Computed values

r2SCAN gives Ti on Si's site near the interface of SiO2 on the polar faces of 4H-SiC (1.3 Å into the amorphous SiO2 from interface 2, the C face, (000-1), of 4H-SiC against SiO2, at a site bonded to 1 C + 3 O) (remark: one site in one model; one charge is only metastable; the same calculation in HSE06 missed its lab check) a 0/-1 CTL referenced to the 4H-SiC VBM of 3.13 eV.